rhombohedral yttrium bismuth telluride YBiTe3 (R3m, no. 160), +1.6% biaxial strain in the (0001) plane by PBE+D3(BJ) -> energy relative to the unstrained cell 3.395 meV/atom, mean in-plane stress, positive in tension 1.014 GPa